| Formula | Symmetry | Case | Theory | Volume [Å³/atom] |
|---|---|---|---|---|
| AlIn3P3Sb | R3m, no. 160 | - | DFT-PBEsol | 26.2 |
| BiMgBaF | P4/nmm, no. 129 | -2% biaxial strain in the (001) plane | r²SCAN+D3(BJ) | 26.0 |
| RhCuAl6 | Fm-3m | - | DFT (LDA) | 14.1 |
| HgHf5 | P4/mmm, no. 123 | - | DFT-PBEsol | 21.2 |